With N12, we obtain for AgGaSi5 (P4/mmm) a DOS near EF (about ±0.2 eV) of 0.344 states/eV per atom.
Calculations on orthorhombic Al2PdZr (Cmcm, orthorhombic) with AM05 yield a DOS near EF (about ±0.2 eV) of 0.431 states/eV per atom.
With LDA, we obtain for Zr4AuIn3 (P4/mmm) a DOS near EF (about ±0.2 eV) of 0.661 states/eV per atom.
Calculations on trigonal CuIr2 (P-3m1, trigonal) with HSE06 yield a DOS near EF (about ±0.2 eV) of 0.551 states/eV per atom, a mean Fermi speed of 6.928 10⁵ m/s, a Hill-averaged shear modulus GH of 140.7 GPa, a Hill-averaged Young's modulus of 362.1 GPa, a C11 of 587.9 GPa and a C12 of 188.6 GPa.
With mBEEF, we obtain for tetragonal MgPd2V (P4/mmm, tetragonal) a DOS near EF (about ±0.2 eV) of 0.700 states/eV per atom.
With TM, we obtain for Y6AlGaN2 (Fm-3m) (+4.5% shear strain between [110] and [001]) a DOS near EF (about ±0.2 eV) of 0.397 states/eV per atom, an E_strain of 8.887 meV/atom and a shear stress component of 2.989 GPa.
With rVV10, we obtain for Hf4NiAl (I422) a DOS near EF (about ±0.2 eV) of 1.153 states/eV per atom.
With LDA, we obtain for AgZnIn (F-43m) a DOS near EF (about ±0.2 eV) of 0.331 states/eV per atom and a mean Fermi speed of 12.90 10⁵ m/s.
Calculations on TaNbAsP (Pmm2) (-3% biaxial strain in the (001) plane, other dimensions held) with HSE12s yield a DOS near EF (about ±0.2 eV) of 0.094 states/eV per atom, an E_strain of 51.54 meV/atom and an average in-plane stress (tensile positive) of -17.95 GPa.
With OFR2, we obtain for La2RhGa (Amm2) a DOS near EF (about ±0.2 eV) of 0.879 states/eV per atom and a mean Fermi speed of 2.911 10⁵ m/s.
Calculations on tetragonal CdGa2Zr (P4/mmm, tetragonal) (at 1.5 gigapascals) with r2SCAN yield a DOS near EF (about ±0.2 eV) of 0.276 states/eV per atom and a mean Fermi speed of 8.037 10⁵ m/s.
Calculations on cubic AuNi (Pm-3m, cubic) with r2SCAN yield a DOS near EF (about ±0.2 eV) of 1.245 states/eV per atom and a mean Fermi speed of 2.792 10⁵ m/s.
With r2SCAN-L, we obtain for hexagonal LaSiZn (P-6m2, hexagonal) (+1% (0001) biaxial strain) a DOS near EF (about ±0.2 eV) of 0.701 states/eV per atom, a mean Fermi speed of 3.222 10⁵ m/s, an E_strain of 2.054 meV/atom and an average in-plane stress (tensile positive) of 1.853 GPa.
Calculations on monoclinic CuPbSr2Te4 (P2/m, monoclinic) with PBEsol yield a DOS near EF (about ±0.2 eV) of 0.596 states/eV per atom, a Hill-averaged shear modulus GH of 17.28 GPa, a Hill-averaged Young's modulus of 44.53 GPa, a ν (Hill average) of 0.288, a longitudinal sound velocity vl (polycrystalline) of 3.067 km/s and a transverse acoustic velocity vT in polycrystalline form of 1.673 km/s.
Calculations on antiperovskite CNi3Zn (+1.6% (001) biaxial strain) with optB88-vdW yield a DOS near EF (about ±0.2 eV) of 0.959 states/eV per atom, an E_strain of 6.215 meV/atom and an average in-plane stress (tensile positive) of 5.626 GPa.
Calculations on CoPdAgIn (Pmmm) (+4.5% shear strain between [001] and [010]) with PBEsol (remark: doubtful: it relaxed to a cell whose proportions differ from the given one's by over 8%) yield a DOS near EF (about ±0.2 eV) of 0.959 states/eV per atom, a mean Fermi speed of 1.979 10⁵ m/s, a near-EF spin polarization of -72.40 %, a maximum atom-resolved spin moment of 1.214 Bohr magnetons, an E_strain of 5.386 meV/atom and a shear stress component of 2.480 GPa.